First-principles data

When unstrained MgSiO3 (enstatite, Pbca) is measured, the thermal conductivity is 4.34 W/(m K) (293 K). Within DFT (PBEsol), magnesium metasilicate post-perovskite (-1% uniaxial deformation along [010]) is found to have a wavenumber of the lowest-lying optical phonon at the Brillouin zone centre (negative if imaginary) of 216.5 1/cm, an average κ_L at 300 K of 17.59 W/mK and a κ_l,avg (300 K, no isotope scattering) of 17.92 W/mK.
trigonal Al3NPAs (P3m1) was studied in r2SCAN meta-GGA, where its wavenumber of the lowest-lying optical phonon at the Brillouin zone centre (negative if imaginary) equals 53.87 1/cm.
Within DFT-LDA, rhombohedral F (fluorine) (R-3m) is found to have a wavenumber of the lowest-lying optical phonon at the Brillouin zone centre (negative if imaginary) of 38.32 1/cm.
rhombohedral Li3TaSSe3 (R3m) was studied in DFT (PBEsol), where its wavenumber of the lowest-lying optical phonon at the Brillouin zone centre (negative if imaginary) equals 51.01 1/cm, its mean electronic dielectric constant ε_∞ equals 3.371, its average κ_L at 300 K equals 1.381 W/mK, its 300 K lattice thermal conductivity (LTC) transverse to the c axis equals 1.265 W/mK, its lattice thermal conductivity κ_L along c at 300 K equals 1.613 W/mK and its κ_l,avg (300 K, no isotope scattering) equals 1.386 W/mK.
cubic LiSrIrH6 (F-43m) was studied in SevenNet-l3i5 (machine-learned potential), where its wavenumber of the lowest-lying optical phonon at the Brillouin zone centre (negative if imaginary) equals -95.78 1/cm.
hexagonal CrSnO2 (P63/mmc) was studied in r2SCAN meta-GGA, where its wavenumber of the lowest-lying optical phonon at the Brillouin zone centre (negative if imaginary) equals 40.23 1/cm.
Within r2SCAN meta-GGA, rhombohedral ordered Ga0.4Sc0.4Al0.2N (R3m) (under an applied pressure of 9 GPa) is found to have a wavenumber of the lowest-lying optical phonon at the Brillouin zone centre (negative if imaginary) of 113.5 1/cm, a mean electronic dielectric constant ε_∞ of 7.762 and a polarization-averaged long-wavelength refractive index of 2.786.
Within r²SCAN+D3(BJ), AlGaTe3 (Cmc21) is found to have a wavenumber of the lowest-lying optical phonon at the Brillouin zone centre (negative if imaginary) of 35.99 1/cm.
trigonal SnSeTe (P-3m1) (+3% (0001) biaxial strain) was studied in rVV10, where its wavenumber of the lowest-lying optical phonon at the Brillouin zone centre (negative if imaginary) equals 35.90 1/cm.
Within HSE06 hybrid DFT, monoclinic Al4PN2Sb (Pm) is found to have a wavenumber of the lowest-lying optical phonon at the Brillouin zone centre (negative if imaginary) of 98.83 1/cm.
trigonal CsCu3S2 (P-3m1) was studied in DFT (PBEsol), where its wavenumber of the lowest-lying optical phonon at the Brillouin zone centre (negative if imaginary) equals 59.66 1/cm, its mean electronic dielectric constant ε_∞ equals 5.374, its average κ_L at 300 K equals 1.361 W/mK, its 300 K lattice thermal conductivity (LTC) transverse to the c axis equals 1.580 W/mK, its lattice thermal conductivity κ_L along c at 300 K equals 0.923 W/mK and its κ_l,avg (300 K, no isotope scattering) equals 1.365 W/mK.
Within BEEF-vdW, hexagonal RbScO2 (P63/mmc) (under an applied pressure of 3 GPa) is found to have a wavenumber of the lowest-lying optical phonon at the Brillouin zone centre (negative if imaginary) of 70.11 1/cm.
trigonal Pb2TiS3Se3 (P3m1) was studied in r²SCAN+D3(BJ), where its wavenumber of the lowest-lying optical phonon at the Brillouin zone centre (negative if imaginary) equals 16.62 1/cm.
MoB2 (P63/mmc) (on the lattice of CrB2) was studied in HSE06 hybrid DFT, where its wavenumber of the lowest-lying optical phonon at the Brillouin zone centre (negative if imaginary) equals 142.5 1/cm.
Within DFT (PBEsol), WC-type ZrS (P-6m2) is found to have a wavenumber of the lowest-lying optical phonon at the Brillouin zone centre (negative if imaginary) of 317.4 1/cm.
Within DFT (PBEsol), tetragonal NbRu5Si4 (P4/mmm) is found to have a wavenumber of the lowest-lying optical phonon at the Brillouin zone centre (negative if imaginary) of 37.55 1/cm.
rhombohedral ordered AlSb0.75As0.25 (R-3m) (under an applied pressure of 6 GPa) was studied in HSEsol, where its wavenumber of the lowest-lying optical phonon at the Brillouin zone centre (negative if imaginary) equals 63.15 1/cm.
Within WC, tetragonal K2BaS2 (I4/mmm) is found to have a wavenumber of the lowest-lying optical phonon at the Brillouin zone centre (negative if imaginary) of -39.60 1/cm.
Y3AsS2 (P-3m1) was studied in DFT (PBEsol), where its wavenumber of the lowest-lying optical phonon at the Brillouin zone centre (negative if imaginary) equals 111.0 1/cm, its phonon-limited basal-plane resistivity at 300 K equals 22.69 micro-ohm cm, its c-axis ρ_e-ph at 300 K equals 24.46 micro-ohm cm, its electron-phonon coupling constant λ equals 0.421 and its average distance an electron travels between collisions at 300 K equals 7.012 nm.
Within PET-OMAD-S (machine-learned potential), PbGe2Si2 (Imm2) (on the lattice of SnGe2Si2) is found to have a wavenumber of the lowest-lying optical phonon at the Brillouin zone centre (negative if imaginary) of 28.01 1/cm.
Within SevenNet-l3i5 (machine-learned potential), tetragonal Ta4NiCo (I422) (+1.5% uniaxial deformation along [001]) is found to have a wavenumber of the lowest-lying optical phonon at the Brillouin zone centre (negative if imaginary) of 73.35 1/cm.
Within DFT (PBEsol), tetragonal KPt2As2 (I4/mmm) (in the unit cell of KCo2As2) is found to have a wavenumber of the lowest-lying optical phonon at the Brillouin zone centre (negative if imaginary) of 47.54 1/cm.
Within DFT (PBEsol), zircon-type lutetium orthovanadate is found to have a wavenumber of the lowest-lying optical phonon at the Brillouin zone centre (negative if imaginary) of 93.13 1/cm, a mean electronic dielectric constant ε_∞ of 4.494, a polarization-averaged long-wavelength refractive index of 2.120 and a Δn (n_e − n_o) of 0.195.
Within HSE06 hybrid DFT, rhombohedral SrIrCuZn (R3m) (-1% uniaxial deformation along [1-100]) is found to have a wavenumber of the lowest-lying optical phonon at the Brillouin zone centre (negative if imaginary) of 65.82 1/cm.